crystal, symmetry, theory, result
InSb3S6, Cmc2_1, r2SCAN+rVV10, hole eff. mass (a direction) 2.2 m_0; hole effective mass along the c axis 4.1 m_0; hole mass along the b-axis 4.7 m_0
Ba3(PO4)2 (barium orthophosphate), P2_1/c, r2SCAN, hole effective mass at 24° from [101] 6.1 m_0; hole mass along the b-axis 7.4 m_0; hole effective mass at 13° from [10−1] 16 m_0
V4O3F9, P1, r2SCAN+U, hole mass m_h at 5° off the b-axis 2.0 m_0; m_h at 10° to the (100) plane normal 13 m_0
K3Mo4O13F·3H2O, P-1, r2SCAN, hole mass 18° off the c-axis 31 m_0; hole band mass in a direction inclined at 20° to [100] 49 m_0
Sr4Ni3O9, P321, r2SCAN+U, m* of holes parallel to the (001) plane 20 m_0; hole effective mass along the c axis 7.1 m_0
AgMnF4, P2_1/c, r2SCAN+U, hole effective mass at 13° from [101] 3.3 m_0; hole mass along the b-axis 4.2 m_0; hole effective mass at 10° from [10−1] 7.7 m_0
C15H12N2O4S, P-1, r2SCAN+rVV10, hole mass m_h at 2° off the b-axis 1.1 m_0; m_h at 17° to the (100) plane normal 6.7 m_0; valence-band hole effective mass at an angle of 2° to the reciprocal axis c* 38 m_0
KTaI3Cl3, R3m, r2SCAN+rVV10, m* of holes parallel to the (001) plane 0.88 m_0; hole effective mass along the c axis 2.9 m_0
Cs2PdClF3, Amm2, r2SCAN, hole eff. mass (a direction) 1.2 m_0
AlCrV2O6, R3, r2SCAN+U, m* of holes parallel to the (001) plane 7.2 m_0; hole effective mass along the c axis 5.0 m_0
Zn2AlAsO6, C2/c, r2SCAN, m_h at 14° to the (100) plane normal 1.4 m_0; hole mass along the b-axis 6.8 m_0; hole mass 14° off the c-axis 8.5 m_0
Sb(TeO3)Cl, Pnma, r2SCAN+rVV10, hole eff. mass (a direction) 1.1 m_0; hole effective mass along the c axis 2.4 m_0; hole mass along the b-axis 14 m_0